DFT results

## tetragonal PbMgO2 [P4/nmm, #129]
AM05 results
remark: doubtful
directional harmonic mean hole mass ⟨1/m_h*⟩⁻¹: 0.729 m_e